When an O atom (bonded to 3 In and 1 Zn; to 2 In and 1 Zn without the defect; 3.22 Å from the defect) at interstitial H (charge -1; as H on metal; nearest metals Zn at 1.7 Å, In at 1.8 Å, Zn at 2.9 Å, In at 3.2 Å and Ga at 3.3 Å) in low-density a-InGaZnO$_4$ (ρ = 4.75 g/cm³) is calculated with HSE06 on r2SCAN geometries (remark: such values missed their lab check; a learned potential made the glass; usually not the lowest form at this charge; the sign means little, as η is near 1), the quadrupole coupling C_Q of ¹⁷O is 1.62 MHz.